Formula & Space group & System & Method & Remark & Result \\
\hline
hexagonal La2PdCuGe2 & P-6m2, #187 & +2.4% uniaxial strain along [1-100], other dimensions held & HSE & - & lowest zone-centre optic mode frequency (negative when imaginary) 34.45 1/cm \\
monoclinic RhScBr6 & C2, #5 & - & rVV10 & - & formation enthalpy -1.4 eV atom⁻¹ \\
Zr2InZn & P4/mmm & - & GGA-PBEsol & - & lowest zone-centre optic mode frequency (negative when imaginary) 98.22 1/cm; ab-plane electron-phonon resistivity at room temperature 25.09 micro-ohm cm; phonon-limited resistivity along the c axis at room temperature 77.46 micro-ohm cm; λ_ep 0.426; electronic mean free path ℓ at room temperature 4.998 nm \\
monoclinic Sn2HfGeN4 & Cm, #8 & +3% uniaxial strain along [010] & r²SCAN+D3(BJ)-ATM & - & calculated band gap 1.5 eV \\
orthorhombic TaNb2W2Mo & Amm2, #38 & - & GGA-PBEsol & - & calculated band gap 0.0 eV \\
rhombohedral Ir4Cu3 & R3, #146 & - & SCAN+rVV10 & doubtful: the cell isn't fully relaxed & calculated band gap 0.0 eV \\
orthorhombic ThTeF2 & Pmmn, #59 & -2.4% uniaxial strain along [001] & HSE & - & lowest zone-centre optic mode frequency (negative when imaginary) 63.33 1/cm \\
orthorhombic SrPb3Se4 & Cmmm, #65 & - & GGA-PBEsol & without LO-TO splitting & highest Γ-point phonon frequency 148 1/cm \\